* WF6 adsorbed on amorphous SiO2 functionalized with Si-CH3 groups at 4.1 per nm², associative (non-dissociative) adsorption at 0.69 nm⁻²: ωB97M-V//r2SCAN+rVV10 (remark: not checked against measurements; one small patch, and a learned potential made the glass) binding energy to the surface (negative if bound) -0.46 eV
* AlCl3 adsorbed on bare amorphous HfO2, coverage 0.84 per nm², intact: RPBE-D3//r2SCAN+rVV10 (remark: not checked against measurements; one small patch, and a learned potential made the glass; counts from the monomer, though the vapour can be largely dimers) binding energy to the surface (negative if bound) -3.03 eV
* CoCp2 adsorbed on β-Si3N4(0001) with 6.0 NH2 and 6.0 NH per nm², associative (non-dissociative) adsorption at 0.67 nm⁻²: RPBE-D3//r2SCAN+rVV10 (remark: not checked against measurements) binding energy to the surface (negative if bound) -0.52 eV
* SiMe3(NEt2) adsorbed on amorphous Al2O3 with 7.2 OH per nm², associative (non-dissociative) adsorption at 0.90 nm⁻²: ωB97M-V//r2SCAN+rVV10 (remark: not checked against measurements; one small patch, and a learned potential made the glass; the surface is metastable, as it has a lower form) binding energy to the surface (negative if bound) -1.11 eV
* Si2H6 on O/Ru(0001) at an O precoverage of 5.9 atoms/nm², slab cell with a surface area of 1.02 nm²: rev-vdW-DF2 (remark: this method missed its lab check on clean surfaces; an adsorbate has partly split; it may split as it lands) ΔE_ads (negative for stable adsorption) -3.97 eV
* Zr(NEtMe)4 adsorbed on Si(111), with one CH3 on each top Si atom, associative (non-dissociative) adsorption at 0.65 nm⁻²: RPBE-D3//r2SCAN+rVV10 (remark: not checked against measurements) binding energy to the surface (negative if bound) -0.62 eV
* SnCl4 on unpassivated NiAl(110), associative (non-dissociative) adsorption at 1.08 nm⁻²: rev-vdW-DF2 (remark: the same calculation in r2SCAN+rVV10 missed its lab check; partly dissociated, with a bond stretched by over 18%; at best metastable, as a reacted form is lower in r2SCAN+rVV10) binding energy to the surface (negative if bound) -3.40 eV
* SiH2F2 adsorbed on Mo(110): RPBE//rev-vdW-DF2 (remark: the same calculation in rev-vdW-DF2 missed its lab check; some starts fell apart, so it may be short-lived) ΔE_ads (negative for stable adsorption) -1.43 eV, formation energy taking HF(g), SiH4(g) and H2(g) as reference states -3.65 eV